* bare W(110), reaction HfCl4 → HfCl3* + Cl* at a full inhibitor layer of benzaldehyde (bound by benzaldehyde → C7H5O* + ½ H2; 2.0 per nm²), 1.48 nm² cell, gas at 10 Pa: transition-state theory on optB88-vdW//r2SCAN+rVV10 (remark: not checked against measurements; from a constrained structure, not a true saddle; the inhibitors move aside, over an unknown barrier; the product can fall back, so it assumes a further step that takes 1 s; with estimated vibrations) log10 of the net rate per site in s⁻¹, ignoring competing reactions (150 °C) 0.5, log10 of the net rate per site in s⁻¹, ignoring competing reactions (250 °C) -1.7, log10 of the net rate per site in s⁻¹, ignoring competing reactions (350 °C) -3.7
* SiCH2CHCH2* → CH2CHCH2* + Si* step on the Ni-terminated δ-Ni2Si(100) slab (axes b < a < c): rev-vdW-DF2 (remark: not checked against measurements; the surface itself rearranges) reaction energy (each species adsorbed separately) 0.12 eV
* In-Ga-Zn oxide (amorphous, 3:1:1 metal atomic ratio), Zn atom (bonded to 4 O; to 5 O without the defect; 2.43 Å from the defect) at an O vacancy holding one H (charge +1; as H on metal; the missing O was bonded to 1 In and 3 Zn; nearest metals Zn at 2.0 Å, Zn at 2.1 Å, Zn at 2.4 Å, In at 2.5 Å and In at 3.0 Å): DFT (r2SCAN) (remark: not checked against measurements; a learned potential made the glass; without the cell's charged background, about 0.2 eV higher per unit of positive charge; with the core hole its sign may differ) initial-state Zn 1s binding-energy shift (relative to its element's mean in the defect-free film) 0.11 eV, initial-state Zn 1s binding-energy shift (relative to the same atom without the defect) 0.31 eV
* amorphous indium-gallium oxide (1:1 In:Ga), O atom (bonded to 2 In and 1 Ga; 2.80 Å from the defect) at an O vacancy (charge +2; the missing O was bonded to 2 In and 1 Ga; nearest metals In at 2.2 Å, In at 2.2 Å, Ga at 2.3 Å, Ga at 3.5 Å and Ga at 3.5 Å): DFT (r2SCAN) (remark: such values missed their lab check; a learned potential made the glass) quadrupole coupling C_Q of ¹⁷O 5.92 MHz, field-gradient asymmetry η 0.25
* the reaction SiH4* → SiH3* + H* on Si-terminated tetragonal MoSi2(112) precovered with 12.1 O per nm², 1.24 nm² cell: r2SCAN+rVV10//rev-vdW-DF2 (remark: not checked against measurements; the surface itself rearranges; the layer has a lower arrangement that the search missed; may include a further rebuilding of the surface) reaction energy (each species adsorbed separately) -0.55 eV
* Ru (0001), bare, reaction Ru(dmpd)2 → C14H21Ru* + H* (by C-H scission; Ru(dmpd)2 = bis(2,4-dimethylpentadienyl)ruthenium), cell footprint 1.01 nm²: r2SCAN+rVV10 (remark: this method missed its lab check on barriers; crowded by its periodic images) transition-state energy (relative to the separated reactants) -3.65 eV
* H-covered diamond(111), reaction H* + H* → H2(g) (recombinative desorption) at two neighbouring top atoms (C-H and C-H), calculated in a cell of 0.88 square nanometers: r2SCAN+rVV10 (remark: not checked against measurements) reaction energy (to the separated products) 4.12 eV
* an O vacancy holding one H in amorphous In-Zn oxide (In:Zn = 1:3), charge -1, with H bonded to Zn at 1.64 Å, Zn at 1.65 Å, and 2.67 Å from the nearest O: DFT (r2SCAN) (remark: a learned potential made the glass; this method's wavenumbers just missed their lab check) highest harmonic wavenumber of H 1719 cm-1, Bader charge of H -0.45 e
* Pd2Al3 [P-3m1], antisite disorder, long-range order parameter 0.00, where 1 is ordered and 0 random: DFT-PBEsol (remark: the lattice partly rebuilt itself on relaxing; a cell changed shape, which a film might not allow; not fully relaxed) density of states at the Fermi level 0.29 states/(eV atom), energy above the perfect crystal 0.224 eV/atom
* Si–O bond cleavage by aqueous F⁻ in the low-k organosilicate cluster model Si(CH3)(OH)2-OH, microsolvated by 3 extra waters, 1 mol/L etchant, associative route: ωB97M-V/SMD//B3LYP-D4 (remark: this method missed its lab check) electronic energy of the reactant complex relative to the separated reactants -61.2 kJ/mol, electronic energy of the first transition state relative to the separated reactants (Si-F forms) -13.6 kJ/mol, electronic energy of the intermediate relative to the separated reactants (adduct) -30.3 kJ/mol, electronic energy of the second transition state relative to the separated reactants (Si-O breaks and H transfer) 9.7 kJ/mol, electronic energy of the product complex relative to the separated reactants -38.8 kJ/mol
* In-Ga-Zn oxide (amorphous, 5:1:6 metal atomic ratio), Zn atom (bonded to 4 O; 3.64 Å from the defect) at interstitial H (charge -1; as H on metal; nearest metals Zn at 1.9 Å, In at 2.0 Å, In at 2.2 Å, Zn at 3.2 Å and Ga at 3.3 Å): LAK on r2SCAN geometries (remark: such values missed their lab check; a learned potential made the glass; usually not the lowest form at this charge) quadrupole coupling C_Q of ⁶⁷Zn -24.8 MHz
* C dangling bond on a top-layer C_Si antisite back-bonded to three C atoms near the polar-face SiO2/4H-SiC interface (model 4), 0.9 Å into the 4H-SiC from interface 1, the Si face, (0001), of 4H-SiC against SiO2, total charge 0, reaction: C-H → bare C + H in a nearby bond: r2SCAN + transition-state theory with a kT/h prefactor (remark: one path at one site in one model; the products have a lower arrangement; the same calculation in HSE06 missed its lab check) log10 of the zero-point-corrected reverse rate per second (at 125 °C) 0.4, log10 of the zero-point-corrected reverse rate per second (at 400 °C) 5.7